First-principles data

- solid Os(C9H12)(C6H10)(CO) (C9H12 has SMILES C1=CC2CC=CC(C1)C2, C6H10 has SMILES C=C(C)C(=C)C), molecular crystal, space group P-1, 2 formula units per primitive cell, hypothetical packing copied from the Ru analogue: r²SCAN+rVV10//rev-vdW-DF2 (remark: the same calculation in rev-vdW-DF2 missed its lab check on differences between like compounds) static sublimation energy (no vibrations) 118.1 kJ/mol, sublimation enthalpy at 298 K 114.0 kJ/mol